the HgCd3S3Se (010) surface (space group Cm, No. 8) (t_film = 6.3 Å) was studied in PBEsol, where its electron affinity equals 4.19 eV.
the tetragonal yttrium niobate (001) surface (space group I4_1/a, No. 88) (t_film = 13.6 Å) was studied in r²SCAN, where its electron affinity equals 3.38 eV.